First-principles data

With PBE0-D3(BJ), we obtain for the gas-phase reaction MoO3 → MoO2 + O (remark: not checked against measurements) a molar reaction enthalpy at 298 K of 557.2 kJ/mol and a reaction entropy ΔS at T = 298 K and p = 1 bar of 153 J/(mol K).

Calculations on the oxidative addition reaction Ir(CH2CHCH2)(CO)2 + H2 → IrH2(CH2CHCH2)(CO)2 in the gas phase with PBE0-D3(BJ)//ωB97X-D3(BJ) (remark: the same calculation in ωB97M-V missed its lab check on transition metals' reaction enthalpies) yield a ΔH of reaction at 298 K of -35.5 kJ/mol.

Calculations on the gas-phase reaction CH3CH(CH3)OH → CH3C(CH3)OH + H with r²SCAN+rVV10//PBE0-D3(BJ) (remark: not checked against measurements) yield a molar reaction enthalpy at 298 K of 364.9 kJ/mol.

With CCSD(T)//ωB97X-D3(BJ), we obtain for the gas-phase ligand exchange SnCl4 + Al(C2H5)3 → Sn(C2H5)Cl3 + Al(C2H5)2Cl (remark: not checked against measurements) a ΔH of reaction at 298 K of -122.2 kJ/mol.

Calculations on the gas-phase reaction InH3 + H2O → InH2(OH) + H2 with ωB97M-V//PBE0-D3(BJ) (remark: not checked against measurements) yield an enthalpy change of the reaction at 298 K of -24.5 kJ/mol, a ΔGr at 298 K and 1 bar of -21 kJ/mol, a ΔGr at 500 K and 1 bar of -20 kJ/mol and a ΔGr at 700 K and 1 bar of -19 kJ/mol.

Calculations on the gas-phase reaction GeMe3(NiPr2) → GeMe3(NHiPr) + propene with ωB97M(2)//PBE0-D3(BJ) (remark: not checked against measurements) yield an enthalpy change of the reaction at 298 K of 60.2 kJ/mol.

With CCSD(T)//PBE0-D3(BJ), we obtain for the gas-phase reaction Co(MeCp)2 + HF → Co(MeCp)F + MeCpH (remark: not checked against measurements; a ground state's spin is unsure; a large T1 diagnostic) an enthalpy change of the reaction at 298 K of 129.6 kJ/mol.

Calculations on the gas-phase reaction Al(EtCp)I2 → Al(cyclo[C(CH2)CHCHCHCH])I2 + CH3 with r²SCAN+rVV10//PBE0-D3(BJ) (remark: not checked against measurements) yield a molar reaction enthalpy at 298 K of 294.6 kJ/mol.